Simulation summary

Li2CrF6 (No. 136) (+1% axial strain in the [001] direction) was studied in PBE+U, where its largest local spin magnetic moment μ_spin equals 1.973 μB.
Hf2ZrVO8 (No. 25) (in the unit cell of Hf2ZrNbO8) was studied in revTPSS, where its net magnetic moment μ equals 0.08 Bohr magnetons per atom.
Within DFT-PBE, a two-dimensional crystal of ReSSe (in the unit cell of WSSe) is found to have a density of states at the Fermi level of 1.216 states/eV per atom.
Within DFT (LDA), aluminum tantalate (AlTaO4) (No. 36) (remark: doubtful: it includes the strain energy of another functional's geometry) is found to have a formation energy of -3.03 eV atom⁻¹.
iron phosphorus trisulfide (FePS3) (No. 12) was studied in HSEsol (remark: not the ground state), where its calculated band-gap energy equals 2.57 eV.
LaMn4Cu (Amm2) was studied in DFT-PBE, where its largest local spin magnetic moment μ_spin equals 3.390 μB.
Within DFT-PBE, Sn4Ge9Si3 (No. 8) ((100) in-plane biaxial strain of -3%) is found to have a calculated band-gap energy of 0.00 eV.
Within PBE0@PBE, SiGe (No. 12) ((100) in-plane biaxial strain of -0.75%) is found to have a calculated band-gap energy of 1.62 eV. Experiment gives Si0.5Ge0.5 (alloy, amorphous) an optical gap of 1.43 eV (film, hydrogenated a-Si,Ge:H, about 50 at.% Ge, magnetron sputtered, Tauc plot).